With GGA-PBEsol, we obtain for ordered Sn₀.₂₅Ge₀.₁₂₅Si₀.₆₂₅ (Pm) a theoretical widest band gap in the vicinity of the Fermi level of 0.263 eV and a theoretical HOMO-LUMO energy gap ΔE_HL of 0.263 eV.